Computed values

| formula | space group | system | functional | remark | result |
|---|---|---|---|---|---|
| GaTi2C MAX phase | - | +1.2% [0001] uniaxial strain | PET-OMAD-S (machine-learned potential) | - | strain energy Es 1.343 meV per atom; axial stress under uniaxial loading (tensile positive) 2.663 GPa |
| Sn2PtTe6 | P-3m1 | -2.4% biaxial strain in the (10-10) plane | rev-vdW-DF2 | doubtful | strain energy Es 7.438 meV per atom |
| zinc-blende MgSe | - | +3% biaxial strain parallel to (001) | PET-OMat-S (machine-learned potential) | - | strain energy Es 6.189 meV per atom; ⟨σ∥⟩ (tension positive) 1.243 GPa |
| BiSbO2Se | Cmmm | -1.5% biaxial strain in the (001) plane | r2SCAN | - | strain energy Es 5.144 meV per atom; ⟨σ∥⟩ (tension positive) -2.977 GPa |
| CuTiB | P-3m1, no. 164 | -3% biaxial strain parallel to (0001) | PBEsol | - | strain energy Es 21.40 meV per atom; ⟨σ∥⟩ (tension positive) -10.12 GPa |
| ordered InAs0.375Sb0.625 | C222, no. 21 | -0.8% [100] uniaxial strain | r2SCAN | doubtful | strain energy Es 0.431 meV per atom |
| Sc2MgN | P6_3/mmc, no. 194 | +3% biaxial strain parallel to (0001) | MACE-MPA-0 (machine-learned potential) | - | strain energy Es 18.94 meV per atom; ⟨σ∥⟩ (tension positive) 5.389 GPa |
| Pb4Mg3S3Se4 | R3m, no. 160 | +2.25% [11-20]/[0001] shear strain | r2SCAN | - | strain energy Es 1.584 meV per atom; σ_shear 0.931 GPa |
| Al4SnSiTe2 | I-4 | +1% biaxial strain in the (001) plane | PBEsol | - | strain energy Es 1.232 meV per atom; ⟨σ∥⟩ (tension positive) 0.727 GPa |
| D019 Fe3Ge | - | ε_biax = -3.6% in the (0001) plane, all other strains zero | PBEsol | doubtful | strain energy Es 49.16 meV per atom |
| Pb4SnSe5 | R-3m, no. 166 | -2.4% [1-100] uniaxial strain | PET-MAD-S 1.6 (machine-learned potential) | - | strain energy Es 2.402 meV per atom; axial stress under uniaxial loading (tensile positive) -1.054 GPa |
| scheelite-type LuVO4 | I41/a | +1.6% biaxial strain in the (001) plane, other dimensions held | r2SCAN | - | strain energy Es 6.203 meV per atom; ⟨σ∥⟩ (tension positive) 6.061 GPa |
| NpNi2 | R-3m | +1% uniaxial strain along [0001] | PET-OMat-S (machine-learned potential) | - | strain energy Es 4.243 meV per atom; axial stress under uniaxial loading (tensile positive) 0.428 GPa |
| Ni4Zr3Ge2Si2 | Immm, no. 71 | ε_biax = +3% in the (010) plane, all other strains zero | PET-OMat-S (machine-learned potential) | - | strain energy Es 28.18 meV per atom; ⟨σ∥⟩ (tension positive) 9.541 GPa |
| C6H6N4O2 | P-1, no. 2 | +1.5% biaxial strain parallel to (001) | rVV10 | - | strain energy Es 0.440 meV per atom; ⟨σ∥⟩ (tension positive) 0.511 GPa |
| Be2Cd3Se4Te | R3m, no. 160 | +2% [0001] uniaxial strain | r2SCAN | - | strain energy Es 2.978 meV per atom; axial stress under uniaxial loading (tensile positive) 1.912 GPa |
| GaAl6NAs6 | Cm | +1.2% uniaxial strain along [100] | MACE-MPA-0 (machine-learned potential) | - | strain energy Es 0.514 meV per atom; axial stress under uniaxial loading (tensile positive) 0.655 GPa |
| HgMg2S2Te | P3m1 | +1% uniaxial strain along [0001] | PBEsol | - | strain energy Es 0.447 meV per atom; axial stress under uniaxial loading (tensile positive) 0.560 GPa |
| ScNaS2 | R-3m, no. 166 | +1.5% [11-20] uniaxial strain | SevenNet-0+D3(BJ) (machine-learned potential) | - | strain energy Es 1.135 meV per atom; axial stress under uniaxial loading (tensile positive) 1.252 GPa |
| ordered Sn0.5Ge0.5Se0.5Te0.5 | R3m, no. 160 | +1% [0001] uniaxial strain | rVV10 | - | strain energy Es 0.249 meV per atom; axial stress under uniaxial loading (tensile positive) 0.273 GPa |
| Cd5OTe4 | I-4m2, no. 119 | under uniaxial strain of -3.6% in the [001] direction, other dimensions fixed | SevenNet-0+D3(BJ) (machine-learned potential) | doubtful: it relaxed to a cell whose proportions differ from the given one's by over 8% | strain energy Es 6.599 meV per atom; axial stress under uniaxial loading (tensile positive) -1.942 GPa |
| Al3Cu6Eu2Ba | C2/m, no. 12 | +2.4% biaxial strain parallel to (010) | PET-OMat-S (machine-learned potential) | - | strain energy Es 7.561 meV per atom; ⟨σ∥⟩ (tension positive) 2.220 GPa |
| Zn5CdSe4Te2 | P31m, no. 157 | -0.8% biaxial strain parallel to (0001) | Stillinger-Weber (force field) | - | strain energy Es 1.413 meV per atom; ⟨σ∥⟩ (tension positive) -1.130 GPa |
| ZnCoBa2O2S2 | P3m1, no. 156 | +3.6% biaxial strain parallel to (0001) | r2SCAN | doubtful | strain energy Es 17.18 meV per atom |